r2SCAN predicts that Ta<sub>3</sub>Al<sub>5</sub> [Pmmm] (sheared by +1.5% between the [010] and [001] axes) has a DOS near E<sub>F</sub> (about ±0.2 eV) of 0.446 states/eV per atom, an energy difference ΔE with respect to the unstrained lattice of 1.151 meV per atom and a shearing stress of 1.518 GPa.